First-principles data

Q: What does LDA give for Cu₃YLa₂O₆ (C2/m) (remark: doubtful: it includes the strain energy of another functional's geometry)?
A: The ΔHf is -2.59 eV per atom.